First-principles data

| compound | case | functional | remark | result |
|---|---|---|---|---|
| Si(100)-(2×1), with one NH2 and one H on each dimer, and every NH2 on the same side of the row | reaction N-H* + MoCl5 → N-MoCl4* + HCl, 1.18 nm² cell | rev-vdW-DF2//r²SCAN+rVV10 | r2SCAN+rVV10 missed its lab check on barriers; a higher saddle may lie on the way; includes a rearrangement of the surface; the adsorbed molecule has a nearly broken bond; the saddle covers only part of the step; the saddle may be that of another motion | Ea from the adsorbed state 0.62 eV |
| pristine Ir(111) | reaction C4H9S* → C4H8 + SH* at a full inhibitor layer of butanethiol (bound by BuSH → C4H9S* + ½ H2; 5.7 per nm²), 1.59 nm² cell | r²SCAN+rVV10 | this method missed its lab check on layers' densities and losses; a structure isn't fully relaxed | energy barrier 1.59 eV |
| TiN(111) ending in a complete oxygen layer at the would-be nitrogen sites, with every third O atom bonded to H | reaction O-H* + Ru(cymene)(chd) → O-Ru(cymene)(chd·H)* (Ru(cymene)(chd) = (1,3-cyclohexadiene)(p-cymene)ruthenium), 0.93 nm² cell | r²SCAN+rVV10 | this method missed its lab check on barriers; a higher saddle may lie on the way; crowded by its periodic images | Ea from the adsorbed state 1.30 eV; apparent barrier (transition state vs. separated reactants) -0.06 eV |
| pristine W(110) | reaction C2F3O* + H2O → C2HF3O + OH* at a full inhibitor layer of CF3COOH (bound by CF3COOH → C2OF3* + O* + ½ H2; 3.4 per nm²), 1.48 nm² cell | r²SCAN+rVV10 | this method missed its lab check on layers' densities and losses | Ea from the adsorbed state 0.79 eV; apparent barrier (transition state vs. separated reactants) -0.12 eV; reaction energy with the products still adsorbed, referenced to the separated reactants -0.74 eV; E(separated products) − E(separated reactants) 0.87 eV; overall reaction energy, separated reactants to separated products (annealed surface) 0.79 eV; byproduct desorption energy, E_des 1.61 eV |
| Ru(0001), with a full layer of H in fcc hollows | reaction Hf(NMe2)4 → HfC8H24N4(H)* (in which its N bonds to the surface's H, with what it took from the surface in brackets; Hf(NMe2)4 = tetrakis(dimethylamido)hafnium), 1.01 nm² cell | rev-vdW-DF2//r²SCAN+rVV10 | r2SCAN+rVV10 missed its lab check on barriers | Ea from the adsorbed state 0.56 eV; apparent barrier (transition state vs. separated reactants) -0.35 eV |
| disordered RuO2 on Ru(0001) with an OH density of 3.8 nm⁻² (ruthenium native-oxide model) | reaction C4H9S* → C4H9* + S* at a full inhibitor layer of butanethiol (bound by BuSH + OH* → C4H9S* + H2O; 3.8 per nm²), 1.57 nm² cell | RPBE//r²SCAN+rVV10 | r2SCAN+rVV10 missed its lab check on layers' densities and losses; its electronic state is in doubt; one patch of a glass that a learned potential made | energy barrier 1.41 eV |
| amorphous WO3 slab with a surface OH density of 4.1 per nm², modeling the native oxide on tungsten | reaction C5H13O3Si* + H2O → C5H14O3Si + OH* at a full inhibitor layer of trimethoxy(propyl)silane (bound by Si(nPr)(OMe)3 + H* → SiC5H13O2* + CH4O; 2.0 per nm²), 1.46 nm² cell | rev-vdW-DF2//r²SCAN+rVV10 | r2SCAN+rVV10 missed its lab check on layers' densities and losses; a higher saddle may lie on the way; one patch of a glass that a learned potential made | Ea from the adsorbed state 1.37 eV; apparent barrier (transition state vs. separated reactants) 1.08 eV |
| amorphous HfO2 surface with 6.7 F atoms per nm² | reaction F* + HfCp(NMe2)3 → NMe2* + Hf(C5H5)F(NMe2)2 (HfCp(NMe2)3 = (cyclopentadienyl)tris(dimethylamido)hafnium), 1.19 nm² cell | rev-vdW-DF2//r²SCAN+rVV10 | r2SCAN+rVV10 missed its lab check on barriers; one patch of a glass that a learned potential made; the saddle may be that of another motion; the slab has a lower form | Ea from the adsorbed state 0.81 eV; apparent barrier (transition state vs. separated reactants) -0.95 eV |
| bare cubic TaN(100), distorted | reaction [C2H5O]* + Hf(NMe2)4 → NMe2* + [C2H5O]Hf(NMe2)3 (Hf(NMe2)4 = tetrakis(dimethylamido)hafnium) at a full inhibitor layer of ethanol (bound by EtOH → C2H5O* + ½ H2; 7.8 per nm²), less one molecule per cell,, 1.54 nm² cell | r²SCAN+rVV10 | not checked against measurements; a structure isn't fully relaxed; from a constrained structure, not a true saddle; its electronic state is in doubt; the ideal slab's distortion is peculiar to this cell | Ea from the adsorbed state 4.76 eV |
| amorphous Al2O3 surface with 7.2 F atoms per nm² | reaction F* + Hf(MeCp)2Me(OMe) → OMe* + Hf(MeCp)2MeF (Hf(MeCp)2Me(OMe) = methoxo(methyl)bis(methylcyclopentadienyl)hafnium), 2.22 nm² cell | HSE06-D3(BJ)//r²SCAN+rVV10 | r2SCAN+rVV10 missed its lab check on barriers; a higher saddle may lie on the way; one patch of a glass that a learned potential made; the slab has a lower form | Ea from the adsorbed state 1.24 eV; apparent barrier (transition state vs. separated reactants) -1.08 eV |
| β-phase Si3N4 (0001) facet with areal densities [Cl] = 6.0 nm⁻² and [NH] = 6.0 nm⁻² | reaction Cl* + RuO4 → RuO4Cl* (bound by one of its O in the place of that Cl), 1.50 nm² cell | rev-vdW-DF2//r²SCAN+rVV10 | r2SCAN+rVV10 missed its lab check on barriers; a lower path may exist | Ea from the adsorbed state 1.72 eV; apparent barrier (transition state vs. separated reactants) 1.50 eV |
| pristine Cu(110) | reaction Ru(EtCp)2 → Ru(EtCp)* + EtCp* (Ru(EtCp)2 = bis(ethylcyclopentadienyl)ruthenium), 1.08 nm² cell | RPBE//r²SCAN+rVV10 | r2SCAN+rVV10 missed its lab check on barriers; crowded by its periodic images; the saddle covers only part of the step | Ea from the adsorbed state 1.85 eV |
| amorphous InGaZnO4 with 6.9×10¹⁴ OH/cm² | reaction Ru(dmbd)(CO)3 → RuC9H10O3* (in which its C bonds to the surface's O; Ru(dmbd)(CO)3 = tricarbonyl(2,3-dimethylbutadiene)ruthenium), 1.16 nm² cell | HSE06-D3(BJ)//r²SCAN+rVV10 | r2SCAN+rVV10 missed its lab check on barriers; one patch of a glass that a learned potential made; the slab has a lower form | Ea from the adsorbed state 0.99 eV; apparent barrier (transition state vs. separated reactants) 0.03 eV |
| wurtzite CoO(0001) with 5.7 bridging OH per nm² (a model of native cobalt oxide) | reaction HfCp2Me2 → Hf(C5H5)2Me* + Me* (HfCp2Me2 = bis(cyclopentadienyl)dimethylhafnium), 1.40 nm² cell | optB88-vdW//r²SCAN+rVV10 | r2SCAN+rVV10 missed its lab check on barriers; a lower path may exist; this method nearly closes the oxide's gap | Ea from the adsorbed state 0.29 eV; apparent barrier (transition state vs. separated reactants) -0.58 eV |
| bare β-Mo2N(001) | reaction SiMe3(NMe2) → SiMe3* + NMe2* (SiMe3(NMe2) = (dimethylamino)trimethylsilane), 1.44 nm² cell | RPBE//r²SCAN+rVV10 | r2SCAN+rVV10 missed its lab check on barriers; its electronic state is in doubt; r2SCAN+rVV10's magnetism here may be an artefact; the path was followed in a higher electronic state; the slab has a lower form | Ea from the adsorbed state 1.21 eV; apparent barrier (transition state vs. separated reactants) 1.73 eV |
| methylated amorphous SiO2 (a model of SiOCH), with 2.8 Si-CH3 and 1.4 OH per nm², carrying the product of O-H* + Ru(acac)2(CO)2 → O-Ru(acac)(CO)2* + Hacac | reaction Ru(acac)(CO)2* + H2 → RuH(CO)2* + Hacac, 1.45 nm² cell | rev-vdW-DF2//r²SCAN+rVV10 | not checked against measurements; one patch of a glass that a learned potential made; the slab may have a lower form | Ea from the adsorbed state 0.80 eV; apparent barrier (transition state vs. separated reactants) 0.39 eV; reaction energy with the products still adsorbed, referenced to the separated reactants -0.72 eV; E(separated products) − E(separated reactants) 0.64 eV; overall reaction energy, separated reactants to separated products (annealed surface) 0.53 eV; byproduct desorption energy, E_des 1.36 eV |
| amorphous TiO2 with 4.1 OH per nm², carrying the product of O-H* + Ru(cymene)(chd) → O-Ru(cymene)(chd·H)* | reaction Ru(cymene)(chd·H)* + H2 → RuH(cymene)(chd·H)* + H* (with that H on an atom that held the fragment, and then RuC16H24 leaves to the gas), 1.46 nm² cell | HSE06-D3(BJ)//r²SCAN+rVV10 | not checked against measurements; a lower path may exist; one patch of a glass that a learned potential made | Ea from the adsorbed state 1.12 eV; apparent barrier (transition state vs. separated reactants) 1.01 eV |
| amorphous MoO3 with 4.1 OH per nm² (a model of molybdenum's native oxide), carrying the product of O-H* + Ru(EtCp)(dmpd) → O-Ru(EtCp)* + Hdmpd | reaction Ru(EtCp)* + H2 → RuH(EtCp)* + H* (with that H on an atom that held the fragment), 1.46 nm² cell | optB88-vdW//r²SCAN+rVV10 | not checked against measurements; from a constrained structure, not a true saddle; one patch of a glass that a learned potential made; the precursor's own reaction is doubtful | Ea from the adsorbed state 0.70 eV; apparent barrier (transition state vs. separated reactants) 0.56 eV |
| pristine Ta(110) | reaction Ru(EtCp)2 → Ru(EtCp)* + EtCp* (Ru(EtCp)2 = bis(ethylcyclopentadienyl)ruthenium), 1.23 nm² cell | rev-vdW-DF2//r²SCAN+rVV10 | r2SCAN+rVV10 missed its lab check on barriers; a higher saddle may lie on the way; the adsorbed molecule has a nearly broken bond | Ea from the adsorbed state 0.73 eV |
| AlN(0001), with NH2 on three in four of the top Al atoms and NH3 on the rest, carrying the product of N-H* + Ru(dmpd)2 → N-Ru(dmpd)* + Hdmpd | reaction Ru(dmpd)* + H2 → RuH* + Hdmpd, 1.00 nm² cell | HSE06-D3(BJ)//r²SCAN+rVV10 | not checked against measurements; the polar slab has an unscreened field; the precursor's own reaction is doubtful; the reference surface relaxed to a lower form; the saddle may be that of another motion | Ea from the adsorbed state 1.35 eV; apparent barrier (transition state vs. separated reactants) 1.27 eV |
| (0001)-oriented hexagonal La2O3 with a hydroxyl-terminated surface carrying 10.0 OH sites per nm² | reaction MoO2Cl2 → MoO2Cl* + Cl*, 1.20 nm² cell | optB88-vdW//r²SCAN+rVV10 | r2SCAN+rVV10 missed its lab check on barriers; a higher saddle may lie on the way; an unconfirmed saddle; includes a surface proton's move; other bonds change too; the slab has a lower form; the surface has many forms, and lower ones may exist | Ea from the adsorbed state 0.09 eV |
| H/Si0.5Ge0.5(100)-(2×1) (two H per dimer, one on each atom) | reaction Si-H* + MoO2Cl2 → Si-Cl* + MoHO2Cl, 1.22 nm² cell | r²SCAN+rVV10 | this method missed its lab check on barriers; one random arrangement of the alloy | Ea from the adsorbed state 0.94 eV; apparent barrier (transition state vs. separated reactants) 0.48 eV |
| pristine Mo(110) | reaction C5H13O2Si* + H2 → C5H14O2Si + H* at a full inhibitor layer of trimethoxy(propyl)silane (bound by Si(nPr)(OMe)3 → SiC5H13O2* + CH2O* + ½ H2; 2.0 per nm²), 1.54 nm² cell | optB88-vdW//r²SCAN+rVV10 | r2SCAN+rVV10 missed its lab check on layers' densities and losses; a lower path may exist; an unconfirmed saddle; the saddle may be that of another motion | Ea from the adsorbed state 0.99 eV; apparent barrier (transition state vs. separated reactants) 0.92 eV |
| TiC(100) (clean surface) | reaction RuCp2 → C10H9Ru* + H* (by C-H scission; RuCp2 = bis(cyclopentadienyl)ruthenium), 1.21 nm² cell | RPBE//r²SCAN+rVV10 | r2SCAN+rVV10 missed its lab check on barriers | Ea from the adsorbed state 1.34 eV; apparent barrier (transition state vs. separated reactants) 1.62 eV |